First-principles data

formula, symmetry, functional, ¹¹⁹Sn Mössbauer isomer shift [mm/s]
KSn3RuF3, Pm-3m, "r²SCAN+rVV10, calibrated", 2.75
SnSb2F12, Pa-3, "r²SCAN, calibrated", 4.74